DFT results

SeTe2Zn3 (space group No. 12)
functional: r²SCAN
average nearest-neighbor distance at the 6-coordinate Zn site: 2.813 Å